DFT results

Q: What does ωB97M(2)//PBE0-D3(BJ) give for the gas-phase reaction Mo(OiPr)6 → Mo(OiPr)5 + OiPr (remark: not checked against measurements)?
A: The enthalpy of bond dissociation at 298 K is 235.8 kJ mol⁻¹.

Task: estimate the ωB97M(2)//PBE0-D3(BJ) result for the gas-phase reaction SnH3(SiMe3) → SnH3 + SiMe3.
Answer: enthalpy of bond dissociation at 298 K 290.9 kJ mol⁻¹

Q: What does ωB97M(2)//PBE0-D3(BJ) give for the gas-phase reaction MoO(OiPr)4 → MoO(OiPr)3 + OiPr (remark: not checked against measurements)?
A: The enthalpy of bond dissociation at 298 K is 290.1 kJ mol⁻¹.

Task: estimate the PBE0-D3(BJ) result for the gas-phase reaction PCl → P + Cl.
Answer: enthalpy of bond dissociation at 298 K 339.4 kJ mol⁻¹ and molar reaction entropy Δ_rS_m at 298 K and 1 bar 92 J/(mol K)

Task: estimate the ωB97M-V//PBE0-D3(BJ) result for the gas-phase reaction AsMe2(OiPr) → AsMe2 + OiPr (remark: not checked against measurements).
Answer: enthalpy of bond dissociation at 298 K 303.1 kJ mol⁻¹, reaction Gibbs energy, Δ$_{r}$G, at T = 298 K and p = 1 bar 249 kJ mol⁻¹, reaction Gibbs energy, Δ$_{r}$G, at T = 500 K and p = 1 bar 211 kJ mol⁻¹ and reaction Gibbs energy, Δ$_{r}$G, at T = 700 K and p = 1 bar 173 kJ mol⁻¹

Task: estimate the r2SCAN-D4//PBE0-D3(BJ) result for the gas-phase reaction Ir(MeCp)(CO)2 → Ir(CO)2 + MeCp (remark: not checked against measurements; spin-orbit coupling is treated only roughly).
Answer: enthalpy of bond dissociation at 298 K 379.2 kJ mol⁻¹

Q: What does ωB97M-V//PBE0-D3(BJ) give for the gas-phase reaction SbCl3(py) → SbCl3 + pyridine (py: pyridine) (remark: not checked against measurements)?
A: The enthalpy of bond dissociation at 298 K is 47.8 kJ mol⁻¹, the reaction Gibbs energy, Δ$_{r}$G, at T = 298 K and p = 1 bar is 3 kJ mol⁻¹, the reaction Gibbs energy, Δ$_{r}$G, at T = 500 K and p = 1 bar is -31 kJ mol⁻¹ and the reaction Gibbs energy, Δ$_{r}$G, at T = 700 K and p = 1 bar is -65 kJ mol⁻¹.

Task: estimate the CCSD(T)//PBE0-D3(BJ) result for the gas-phase reaction YPhCl2 → YCl2 + Ph (remark: not checked against measurements).
Answer: enthalpy of bond dissociation at 298 K 339.0 kJ mol⁻¹

Task: estimate the r2SCAN-D4//PBE0-D3(BJ) result for the gas-phase reaction Mo(NtBu)2(Me-amd)2 → Mo(NtBu)2(Me-amd) + Me-amd (Me-amd: N,N'-dimethylacetamidinato) (remark: not checked against measurements).
Answer: enthalpy of bond dissociation at 298 K 278.7 kJ mol⁻¹

Task: estimate the r2SCAN-D4//PBE0-D3(BJ) result for the gas-phase reaction InBr3 → InBr2 + Br (remark: not checked against measurements).
Answer: enthalpy of bond dissociation at 298 K 302.1 kJ mol⁻¹

Q: What does ωB97M-V//PBE0-D3(BJ) give for the gas-phase reaction Ti(NHMe)(NMe2)3 → Ti(NMe2)3 + NHMe (remark: not checked against measurements; unsure, as CCSD(T) disagrees)?
A: The enthalpy of bond dissociation at 298 K is 336.1 kJ mol⁻¹, the reaction Gibbs energy, Δ$_{r}$G, at T = 298 K and p = 1 bar is 286 kJ mol⁻¹, the reaction Gibbs energy, Δ$_{r}$G, at T = 500 K and p = 1 bar is 250 kJ mol⁻¹ and the reaction Gibbs energy, Δ$_{r}$G, at T = 700 K and p = 1 bar is 215 kJ mol⁻¹.

Q: What does ωB97M(2)//PBE0-D3(BJ) give for the gas-phase reaction Mo(CO)5(PMe3) → Mo(CO)4(PMe3) + CO (remark: this method missed its lab check)?
A: The enthalpy of bond dissociation at 298 K is 171.3 kJ mol⁻¹.

Task: estimate the PBE0-D3(BJ) result for the gas-phase reaction Hf(NMe2)3(dmp) → Hf(NMe2)3 + dmp (dmp: 3-dimethylaminopropyl) (remark: not checked against measurements).
Answer: enthalpy of bond dissociation at 298 K 345.7 kJ mol⁻¹ and molar reaction entropy Δ_rS_m at 298 K and 1 bar 233 J/(mol K)

Q: What does r2SCAN-D4//PBE0-D3(BJ) give for the gas-phase reaction HfCl3(dmp) → HfCl3 + dmp (dmp: 3-dimethylaminopropyl) (remark: not checked against measurements)?
A: The enthalpy of bond dissociation at 298 K is 367.5 kJ mol⁻¹.

Q: What does CCSD(T)//PBE0-D3(BJ) give for the gas-phase reaction Ni(C2H4)(CO)3 → Ni(CO)3 + C2H4?
A: The enthalpy of bond dissociation at 298 K is 85.5 kJ mol⁻¹.

Q: What does ωB97M-V//PBE0-D3(BJ) give for the gas-phase reaction ZnMe(NC4H8) → ZnMe + NC4H8 (NC4H8: pyrrolidino) (remark: not checked against measurements)?
A: The enthalpy of bond dissociation at 298 K is 282.3 kJ mol⁻¹, the reaction Gibbs energy, Δ$_{r}$G, at T = 298 K and p = 1 bar is 236 kJ mol⁻¹, the reaction Gibbs energy, Δ$_{r}$G, at T = 500 K and p = 1 bar is 202 kJ mol⁻¹ and the reaction Gibbs energy, Δ$_{r}$G, at T = 700 K and p = 1 bar is 167 kJ mol⁻¹.